LAK ΔSCF on r²SCAN geometries gives a hydroxyl's O at interstitial H (charge -1; with two electrons trapped on metals) in amorphous gallium-zinc oxide (1:1 Ga:Zn) (remark: a learned potential made the glass; without the cell's charged background, about 0.2 eV higher per unit of positive charge; some sites may ionize in a larger cell; most sites include a lasting rearrangement of the glass) a mean O 1s binding energy of 33 sites minus that of all O atoms in the defect-free film of 0.92 eV, an O 1s core-level binding energy shift relative to the O average in the defect-free film (minimum over 33 sites) of 0.09 eV, a maximum ΔEB(O 1s) over 33 sites, referenced to the mean for O in the defect-free film of 1.75 eV, an average O 1s BE shift for the 12 sites with 1 Ga and 1 Zn nearest neighbors (vs. the O mean in the defect-free film) of 1.00 eV, an average O 1s BE shift for the 8 sites with 1 Ga and 2 Zn nearest neighbors (vs. the O mean in the defect-free film) of 1.09 eV and an O 1s BE shift vs. the defect-free film's O mean (average of the 6 sites with 2 Zn as bonded neighbors) of 0.69 eV.
LAK ΔSCF on r²SCAN geometries gives an O atom (of a hydroxyl; neighbours Zn at 1.91 Å (which has 4 O), Zn at 2.01 Å (4 O), Zn at 2.09 Å (5 O); H at 0.993 Å; 0.99 Å from the defect) at interstitial H (charge +1; as a hydroxyl; nearest metals Ga at 2.3 Å, Zn at 2.4 Å, Zn at 2.4 Å, Ga at 2.7 Å and Zn at 2.7 Å) in a-In–Ga–Zn–O with cation ratio In:Ga:Zn = 1:3:2 (remark: a learned potential made the glass; without the cell's charged background, about 0.2 eV higher per unit of positive charge) an O 1s core-level binding energy shift relative to the O average in the defect-free film of 0.65 eV.
r²SCAN ΔSCF on HSE06 geometries predicts that an O atom (bonded to 1 Si at 1.71 Å and 2 Hf at 2.11 to 2.17 Å; 3.4 Å from the defect's centre; at the interface) at interstitial H (charge +1; 1.5 Å into the amorphous SiO2 from the interface) in a stack of amorphous SiO2 with a monoclinic HfO2(001) overlayer (remark: atoms' shifts narrowly missed their lab check; one small model of the interface) has a ΔBE (O 1s, same atom, with defect minus without) of 0.18 eV.
LAK ΔSCF on r²SCAN geometries predicts that an O atom (neighbours Ga at 1.85 Å (which has 4 O), In at 2.22 Å (6 O), In at 2.33 Å (6 O), In at 2.38 Å (6 O)) in amorphous indium-gallium oxide (2:1 In:Ga) (defect-free quenched configuration #7) (remark: not checked against measurements; a learned potential made the glass) has an O 1s core-level binding energy shift relative to the O average in the defect-free film of 0.57 eV.
PBEsol ΔSCF on r²SCAN+rVV10 geometries predicts that an O atom (bonded to C; O-C 1.14 Å) of intact adsorbed Mo(CO)6 on adsorbate-free hexagonal La2O3(0001) (coverage = 0.83/nm2) (remark: its lab check passed, but had no case like this; the substrate's O line converged slowly; a bond of the surface opens; a little less sure, as it converged slowly) has an O 1s core-level shift with respect to the substrate line of 4.57 eV.
HSE06 ΔSCF on r²SCAN+rVV10 geometries predicts that an O atom (in C7H12HfNO; bonded to H and Hf, and to Hf of the surface) of the adsorbed product of the step O-Hf(C5H5)(NMe2)2* + H2O → O-Hf(C5H5)(NMe2)(OH)* + HNMe2 (earlier: HfCp(NMe2)3 binds at O-H and loses NMe2 as HNMe2) on amorphous HfO2 with 6.7 OH groups/nm² (coverage = 0.84/nm2) (remark: not checked against measurements; one small patch, and a learned potential made the glass; the product may have lower forms) has an O 1s CLS relative to O coordinated to 2 H in an isolated H2O molecule of -3.54 eV.
HSE06 ΔSCF on r²SCAN geometries predicts that an O atom (neighbours Zn at 1.98 Å (which has 5 O), In at 2.13 Å (6 O), In at 2.20 Å (4 O), In at 2.23 Å (6 O); 3.9 Å from the defect) at an O vacancy holding one H (charge -1; as H on metal; the missing O was bonded to 4 In; nearest metals In at 1.8 Å, In at 1.9 Å, In at 2.1 Å, In at 2.8 Å and Ga at 3.7 Å) in amorphous In-Ga-Zn oxide (In:Ga:Zn = 5:1:3) (remark: not checked against measurements; a learned potential made the glass; it may ionize in a larger cell; metals trap two of the electrons, and in HSE06 such forms are almost never as stable as charge +1; without the cell's charged background, about 0.2 eV higher per unit of positive charge) has an O 1s core-level binding energy shift relative to the O average in the defect-free film of -0.38 eV.
HSE06 ΔSCF on r²SCAN geometries gives an O atom (neighbours Ga at 1.91 Å (which has 4 O), Ga at 1.92 Å (4 O), Ga at 1.95 Å (5 O); 1.63 Å from the defect) at an O vacancy (charge +2; the missing O was bonded to 2 Ga and 1 Zn; nearest metals Ga at 1.8 Å, Zn at 2.4 Å, Ga at 2.5 Å, Ga at 3.2 Å and Ga at 3.5 Å) in amorphous Ga-Zn oxide (Ga:Zn = 5:1) (remark: not checked against measurements; a learned potential made the glass; without the cell's charged background, about 0.2 eV higher per unit of positive charge) an O 1s core-level binding energy shift relative to the O average in the defect-free film of 0.55 eV.
PBEsol ΔSCF on HSE06 geometries predicts that an O atom (bonded to 3 Hf at 2.08 to 2.27 Å; 2.4 Å from the defect's centre; 4.4 Å into the amorphous HfO2 from the interface) at an O vacancy (charge +2; 5.1 Å into the amorphous HfO2 from the interface) in a stack of bilayer of a-HfO2 on top of a-Al2O3 (remark: atoms' shifts narrowly missed their lab check; one small model of the interface; includes a wider rearrangement of the stack) has an O 1s binding energy shift relative to the average inside the defect-free amorphous HfO2 of 0.29 eV, an O 1s binding energy shift due to initial-state effects, relative to the line averaged over the interior of the amorphous HfO2 before the defect is introduced of 0.41 eV and a final-state term in ΔEB(O 1s), taking the interior mean of the defect-free amorphous HfO2 as zero of -0.12 eV.
r²SCAN ΔSCF on HSE06 geometries gives an O atom (bonded to 1 Al at 1.76 Å and 2 In at 2.05 to 2.16 Å; 4.2 Å from the defect's centre; 2.0 Å into the amorphous InGaZnO4 from the interface) at an O vacancy with added 2 Cl (charge 0; 0.9 Å into the amorphous InGaZnO4 from the interface) in a stack of bilayer of a-Al2O3 on top of a-InGaZnO4 (remark: atoms' shifts narrowly missed their lab check; one small model of the interface; includes a wider rearrangement of the stack) an O 1s binding energy shift relative to the average inside the defect-free amorphous InGaZnO4 of -0.61 eV.
HSE06 ΔSCF predicts that an added O atom (bonded to 1 H at 0.96 Å and 1 Si at 1.64 Å with an angle of 118°; 0.3 Å into the amorphous SiO2 from the Si0.5Ge0.5/SiO2 interface at the channel's upper face) at a Si dangling bond (backed by one Ge, one O and one Si) with added OH (charge 0; 0.2 Å into the amorphous SiO2 from the Si0.5Ge0.5/SiO2 interface at the channel's upper face) in a stack of HfO2/SiO2 on Si0.5Ge0.5(001) strained to Si (remark: atoms' shifts narrowly missed their lab check; one small model of the interface; the alloy is an ordered stand-in) has an O 1s core-level shift relative to the mean binding energy inside the defect-free amorphous SiO2 on the channel's upper face of -0.53 eV.
LAK ΔSCF on r²SCAN geometries gives an O atom (bonded to 4 Hf at 2.02 to 2.56 Å; 3.6 Å from the defect's centre; 3.3 Å into the amorphous HfO2 from the electrode's outer plane) at an O vacancy (3.8 Å into the amorphous HfO2 from the electrode's outer plane) in a stack of Ti3AlC(001)/a-HfO2/Ti3AlC(001) MIM structure (remark: atoms' shifts narrowly missed their lab check; one small model of the interface; the stack's own moments are left out) a ΔBE (O 1s, same atom, with defect minus without) of -0.10 eV.